Relaxed structures from a DFT study of SiH3SiHSiH3 adsorbed on Si-terminated NiSi2(111) precovered with 5.2 CH2CHCH2 per nm²

They can include metastable forms and reference structures, such as a clean host or a free molecule. Learned potentials proposed many of the starting structures, and made any amorphous part.

A slab (C18H37Ni36Si75), relaxed in rev-vdW-DF2 with the first 54 atoms held:
166
Lattice="11.5344 0 0 -5.7672 9.9891 0 0 0 30" pbc="T T F"
Si 0 2.22 6
Si 3.845 2.22 6
Si 7.69 2.22 6
Si -1.922 5.55 6
Si 1.922 5.55 6
Si 5.767 5.55 6
Si -3.845 8.879 6
Si 0 8.879 6
Si 3.845 8.879 6
Ni 1.922 1.11 6.785
Ni 5.767 1.11 6.785
Ni 9.612 1.11 6.785
Ni 0 4.44 6.785
Ni 3.845 4.44 6.785
Ni 7.69 4.44 6.785
Ni -1.922 7.769 6.785
Ni 1.922 7.769 6.785
Ni 5.767 7.769 6.785
Si 0 0 7.57
Si 3.845 0 7.57
Si 7.69 0 7.57
Si -1.922 3.33 7.57
Si 1.922 3.33 7.57
Si 5.767 3.33 7.57
Si -3.845 6.659 7.57
Si 0 6.659 7.57
Si 3.845 6.659 7.57
Si 1.922 1.11 9.139
Si 5.767 1.11 9.139
Si 9.612 1.11 9.139
Si 0 4.44 9.139
Si 3.845 4.44 9.139
Si 7.69 4.44 9.139
Si -1.922 7.769 9.139
Si 1.922 7.769 9.139
Si 5.767 7.769 9.139
Ni 0 0 9.924
Ni 3.845 0 9.924
Ni 7.69 0 9.924
Ni -1.922 3.33 9.924
Ni 1.922 3.33 9.924
Ni 5.767 3.33 9.924
Ni -3.845 6.659 9.924
Ni 0 6.659 9.924
Ni 3.845 6.659 9.924
Si 0 2.22 10.709
Si 3.845 2.22 10.709
Si 7.69 2.22 10.709
Si -1.922 5.55 10.709
Si 1.922 5.55 10.709
Si 5.767 5.55 10.709
Si -3.845 8.879 10.709
Si 0 8.879 10.709
Si 3.845 8.879 10.709
Si -1.894 3.299 12.285
Si 1.954 3.316 12.3
Si 5.787 3.309 12.297
Si 0.034 6.638 12.28
Si -3.822 6.662 12.279
Si 3.862 6.665 12.292
Si -5.732 9.984 12.293
Si -1.882 9.981 12.295
Si 1.95 9.96 12.288
Ni -1.902 5.529 12.993
Ni 1.953 5.539 13.024
Ni 5.78 5.548 13.019
Ni 0.037 8.845 13.024
Ni -3.798 8.876 13.035
Ni 0.024 2.212 13.054
Ni 3.881 2.21 13.064
Ni 7.72 2.171 13.065
Ni 3.878 8.896 13.078
Si 7.7 4.421 13.7
Si 1.952 1.099 13.809
Si 5.789 1.05 13.826
Si 0.041 4.448 13.817
Si 3.852 4.438 13.831
Si 1.95 7.745 13.843
Si -1.873 7.754 13.812
Si 5.813 7.758 13.794
Si 9.654 1.117 13.884
Si -1.932 5.506 15.34
Si 7.703 2.145 15.494
Si 3.906 2.197 15.533
Si 0.069 2.261 15.494
Si 5.778 5.539 15.457
Si 1.963 5.57 15.536
Si 0.09 8.733 15.536
Si -3.704 8.854 15.469
Si 3.993 8.927 15.485
Ni 7.672 4.386 15.922
Ni 5.879 7.738 16.045
Ni 5.788 1.001 16.069
Ni 1.967 1.107 16.06
Ni 3.898 4.421 16.077
Ni 0.005 4.493 16.073
Ni -1.834 7.674 16.07
Ni 2.163 7.785 16.091
Ni 9.697 1.173 16.219
Si -1.927 3.438 16.837
Si -3.79 6.595 16.82
Si -5.626 9.936 16.847
Si 5.817 3.299 16.88
Si 1.943 3.356 16.902
Si 1.946 9.939 16.893
Si -1.889 9.932 16.994
Si 3.998 6.582 17.081
Si -0.738 6.23 17.574
C 9.739 0.828 18.332
H 1.534 6.977 18.262
C -3.449 6.201 18.643
C 5.106 9.861 18.569
C 8.348 0.345 18.663
C 5.719 2.834 18.749
C -2.143 3.972 18.653
H 4.753 8.827 18.663
H 9.971 1.795 18.771
H 6.247 1.877 18.824
H 4.652 2.558 18.812
C 2.04 3.388 18.817
C -2.095 5.498 18.784
C 0.621 6.738 18.837
C -2.271 9.608 18.885
H 3.083 3.107 19.023
H -1.897 8.575 18.986
H -3.37 9.546 18.954
H 7.758 1.159 19.101
H 8.476 3.546 19.092
H 1.927 4.438 19.119
H 7.267 5.601 19.066
H -1.286 3.555 19.202
H -3.43 7.161 19.177
H 1.262 1.425 19.265
H 2.556 9.473 19.345
H -0.054 0.107 19.45
H 0.784 5.803 19.395
H 0.345 8.84 19.355
C 1.161 2.468 19.568
Si 4.027 6.711 19.583
H -1.708 5.735 19.794
C 0.279 7.83 19.772
C 6.063 3.699 19.902
H 5.649 4.712 19.894
H 3.074 7.827 19.898
C 4.061 0.409 20.014
H 5.137 0.601 19.983
H -4.69 8.376 20.319
C 0.327 2.778 20.567
H 0.214 3.801 20.934
Si 5.825 7.482 20.937
H 7.211 2.311 21.035
C 6.784 3.316 20.962
C -0.1 7.68 21.049
C 3.396 0.804 21.105
H -0.262 2.009 21.073
H 2.329 0.619 21.236
H 3.565 3.827 21.233
Si 3.215 5.271 21.296
H 1.74 5.404 21.464
H -0.171 6.691 21.51
H 6.563 6.357 21.59
H -0.36 8.535 21.672
H 6.974 3.994 21.795
H 3.908 1.328 21.915
H 5.149 8.273 22.016
H 3.841 5.833 22.539

A slab (C18H37Ni36Si75), relaxed in rev-vdW-DF2 with the first 54 atoms held:
166
Lattice="11.5344 0 0 -5.7672 9.9891 0 0 0 30" pbc="T T F"
Si 0 2.22 6
Si 3.845 2.22 6
Si 7.69 2.22 6
Si -1.922 5.55 6
Si 1.922 5.55 6
Si 5.767 5.55 6
Si -3.845 8.879 6
Si 0 8.879 6
Si 3.845 8.879 6
Ni 1.922 1.11 6.785
Ni 5.767 1.11 6.785
Ni 9.612 1.11 6.785
Ni 0 4.44 6.785
Ni 3.845 4.44 6.785
Ni 7.69 4.44 6.785
Ni -1.922 7.769 6.785
Ni 1.922 7.769 6.785
Ni 5.767 7.769 6.785
Si 0 0 7.57
Si 3.845 0 7.57
Si 7.69 0 7.57
Si -1.922 3.33 7.57
Si 1.922 3.33 7.57
Si 5.767 3.33 7.57
Si -3.845 6.659 7.57
Si 0 6.659 7.57
Si 3.845 6.659 7.57
Si 1.922 1.11 9.139
Si 5.767 1.11 9.139
Si 9.612 1.11 9.139
Si 0 4.44 9.139
Si 3.845 4.44 9.139
Si 7.69 4.44 9.139
Si -1.922 7.769 9.139
Si 1.922 7.769 9.139
Si 5.767 7.769 9.139
Ni 0 0 9.924
Ni 3.845 0 9.924
Ni 7.69 0 9.924
Ni -1.922 3.33 9.924
Ni 1.922 3.33 9.924
Ni 5.767 3.33 9.924
Ni -3.845 6.659 9.924
Ni 0 6.659 9.924
Ni 3.845 6.659 9.924
Si 0 2.22 10.709
Si 3.845 2.22 10.709
Si 7.69 2.22 10.709
Si -1.922 5.55 10.709
Si 1.922 5.55 10.709
Si 5.767 5.55 10.709
Si -3.845 8.879 10.709
Si 0 8.879 10.709
Si 3.845 8.879 10.709
Si -1.876 3.309 12.294
Si 1.974 3.316 12.294
Si 5.811 3.321 12.293
Si 0.016 6.63 12.293
Si 3.875 6.637 12.294
Si -3.834 6.664 12.294
Si -5.735 9.984 12.296
Si -1.9 9.985 12.286
Si 1.948 9.959 12.287
Ni 3.898 2.205 13.022
Ni 7.742 2.187 13.016
Ni -1.931 5.523 13.024
Ni 1.955 5.532 13.048
Ni 5.797 5.544 13.043
Ni 3.88 8.847 13.035
Ni -3.828 8.899 13.044
Ni 0.018 8.858 13.019
Ni 0.076 2.213 13.077
Si 5.798 1.096 13.833
Si 9.68 1.079 13.759
Si 0.012 4.443 13.813
Si 3.884 4.411 13.82
Si 7.686 4.411 13.845
Si -1.913 7.753 13.756
Si 1.951 7.764 13.81
Si 2.017 1.119 13.923
Si 5.807 7.747 13.855
Si 7.827 2.118 15.38
Si 0.011 8.854 15.43
Si 0.122 2.218 15.546
Si 3.981 2.273 15.523
Si -2.007 5.505 15.457
Si 1.868 5.566 15.495
Si 3.915 8.818 15.502
Si -3.818 8.918 15.513
Si 5.767 5.495 15.577
Ni 9.776 1.046 15.996
Ni -1.94 7.732 15.979
Ni 5.899 1.086 16.093
Ni 7.64 4.289 16.113
Ni -0.057 4.464 16.064
Ni 3.769 4.511 16.051
Ni 1.939 7.779 16.061
Ni 5.842 7.76 16.107
Ni 2.058 1.138 16.204
Si 9.639 3.276 16.855
Si 7.694 6.568 16.925
Si -0.039 6.701 16.887
Si -1.78 9.912 16.923
Si 2.02 9.972 16.883
Si 1.906 3.396 16.964
Si 3.838 6.67 16.978
Si 0.129 0.001 17.064
Si 6.603 2.751 17.647
H 4.687 4.091 18.512
H 4.397 2.355 18.603
H -2.46 5.729 18.611
C 8.24 0.558 18.659
C 9.306 2.868 18.681
H 9.299 0.299 18.82
C 8.016 2.066 18.815
C 1.858 3.902 18.816
H 1.961 4.998 18.803
C -3.356 6.354 18.78
C 5.124 3.142 18.867
C 4.127 7.029 18.872
C -0.154 7.128 18.864
H 3.942 8.117 18.92
C -1.429 9.363 18.887
H 5.217 6.884 18.952
C -0.275 8.546 18.97
H 0.668 9.08 18.96
H 10.154 2.303 19.09
H 2.792 3.503 19.237
H 0.822 6.769 19.217
H -3.014 7.32 19.166
H -2.389 8.931 19.185
H 4.483 0.371 19.314
H 9.254 3.808 19.25
H -0.974 6.524 19.257
H 7.682 0.02 19.437
H 6.91 4.719 19.499
Si -5.375 9.781 19.518
H 0.43 2.44 19.595
C 0.734 3.488 19.693
H 6.498 8.334 19.66
H 7.628 2.241 19.833
C 7.337 5.679 19.795
C 3.488 6.346 20.021
H 3.031 1.65 20.14
H 3.801 5.316 20.2
C 5.359 3.171 20.341
C 0.122 4.237 20.614
H 5.714 1.106 20.792
H 5.303 4.154 20.816
H 0.395 5.277 20.787
H 2.273 7.919 20.785
Si 2.094 0.758 20.863
C 2.625 6.891 20.887
C 7.143 6.13 21.04
C 5.62 2.134 21.151
H -0.666 3.822 21.244
Si 10.406 0.172 21.302
H 3.252 9.629 21.252
H -3.964 7.078 21.378
H 10.297 1.645 21.532
H -2.885 9.639 21.495
H 2.249 6.325 21.741
H 6.556 5.572 21.771
H 1.474 1.546 21.97
H 5.753 2.283 22.223
H 5.315 9.563 22.5

A slab (C18H30Ni36Si72), relaxed in rev-vdW-DF2 with the first 54 atoms held:
156
Lattice="11.5344 0 0 -5.7672 9.9891 0 0 0 30" pbc="T T F"
Si 0 2.22 6
Si 3.845 2.22 6
Si 7.69 2.22 6
Si -1.922 5.55 6
Si 1.922 5.55 6
Si 5.767 5.55 6
Si -3.845 8.879 6
Si 0 8.879 6
Si 3.845 8.879 6
Ni 1.922 1.11 6.785
Ni 5.767 1.11 6.785
Ni 9.612 1.11 6.785
Ni 0 4.44 6.785
Ni 3.845 4.44 6.785
Ni 7.69 4.44 6.785
Ni -1.922 7.769 6.785
Ni 1.922 7.769 6.785
Ni 5.767 7.769 6.785
Si 0 0 7.57
Si 3.845 0 7.57
Si 7.69 0 7.57
Si -1.922 3.33 7.57
Si 1.922 3.33 7.57
Si 5.767 3.33 7.57
Si -3.845 6.659 7.57
Si 0 6.659 7.57
Si 3.845 6.659 7.57
Si 1.922 1.11 9.139
Si 5.767 1.11 9.139
Si 9.612 1.11 9.139
Si 0 4.44 9.139
Si 3.845 4.44 9.139
Si 7.69 4.44 9.139
Si -1.922 7.769 9.139
Si 1.922 7.769 9.139
Si 5.767 7.769 9.139
Ni 0 0 9.924
Ni 3.845 0 9.924
Ni 7.69 0 9.924
Ni -1.922 3.33 9.924
Ni 1.922 3.33 9.924
Ni 5.767 3.33 9.924
Ni -3.845 6.659 9.924
Ni 0 6.659 9.924
Ni 3.845 6.659 9.924
Si 0 2.22 10.709
Si 3.845 2.22 10.709
Si 7.69 2.22 10.709
Si -1.922 5.55 10.709
Si 1.922 5.55 10.709
Si 5.767 5.55 10.709
Si -3.845 8.879 10.709
Si 0 8.879 10.709
Si 3.845 8.879 10.709
Si -1.891 3.291 12.293
Si 1.948 3.305 12.297
Si 5.792 3.3 12.3
Si 0.028 6.636 12.279
Si -3.818 6.656 12.28
Si 3.86 6.661 12.283
Si -5.729 9.982 12.29
Si -1.885 9.983 12.294
Si 1.948 9.967 12.289
Ni -1.898 5.522 13.004
Ni 1.948 5.527 13.014
Ni 5.776 5.542 13.014
Ni -3.79 8.871 13.038
Ni 0.027 8.852 13.016
Ni 0.022 2.201 13.065
Ni 3.878 2.204 13.075
Ni 7.726 2.171 13.089
Ni 3.879 8.898 13.069
Si 7.702 4.424 13.712
Si 1.949 1.091 13.829
Si 0.041 4.434 13.843
Si 3.847 4.43 13.816
Si -1.868 7.749 13.827
Si 1.941 7.746 13.797
Si 5.818 7.762 13.781
Si 5.789 1.049 13.853
Si 9.659 1.111 13.934
Si -1.917 5.499 15.367
Si 5.79 5.523 15.422
Si 7.725 2.145 15.539
Si 0.06 2.237 15.528
Si 3.889 2.188 15.547
Si 1.939 5.569 15.482
Si -3.692 8.844 15.482
Si 0.074 8.764 15.527
Si 3.994 8.921 15.467
Ni 7.689 4.389 15.937
Ni 5.895 7.734 16.029
Ni 2.121 7.807 16.017
Ni 5.794 1.032 16.106
Ni 1.958 1.087 16.085
Ni 3.88 4.42 16.062
Ni 0.002 4.465 16.109
Ni -1.817 7.667 16.091
Ni 9.699 1.148 16.296
Si -3.781 6.591 16.846
Si 5.805 3.317 16.877
Si -1.93 3.431 16.901
Si 1.944 3.369 16.935
Si 3.96 6.63 16.876
Si -5.634 9.901 16.895
Si 1.932 9.922 16.911
Si -1.875 9.924 17.014
Si -0.705 6.198 17.611
H 1.603 6.94 18.251
C 9.739 0.69 18.412
C 8.365 0.111 18.706
C -2.186 3.98 18.724
C -3.434 6.243 18.682
C 5.182 9.793 18.663
C 5.706 3.145 18.788
C 2.198 3.323 18.843
C -2.088 5.513 18.83
C 0.717 6.648 18.844
H 9.873 1.668 18.875
H 4.879 2.418 18.871
H 4.912 8.745 18.862
C -2.208 9.638 18.923
H 2.976 2.55 18.963
H -1.88 8.592 19.036
H -3.305 9.648 19.048
H 6.598 2.604 19.146
H 8.398 3.597 19.13
H 7.274 5.671 19.125
H 2.646 4.277 19.162
H -3.408 7.215 19.201
H 2.636 9.139 19.242
H 7.741 0.813 19.281
H 0.419 2.134 19.343
H -1.368 3.542 19.314
H 4.721 5.069 19.26
H 0.927 5.682 19.331
H 0.066 0.159 19.476
H 0.366 8.712 19.452
C 1.043 2.958 19.702
C 5.396 4.307 19.67
H -1.69 5.75 19.834
C 0.368 7.688 19.835
H 5.311 0.536 19.923
C 4.22 0.457 19.983
C 0.748 3.526 20.877
C 5.854 4.452 20.919
C 3.6 1.029 21.022
H 2.515 0.98 21.142
C 0.039 7.487 21.119
H 1.359 4.334 21.288
H 6.538 3.725 21.367
H -0.104 3.195 21.476
H 5.572 5.309 21.532
H 0.03 6.485 21.556
H 4.155 1.586 21.779
H -0.238 8.317 21.77
